Calculated properties

DFT-r2SCAN run on rhombohedral ScSiS3 (R-3) finished: volumetric mass density = 2.54 g/cm^3, cohesive energy = 4.89 eV per atom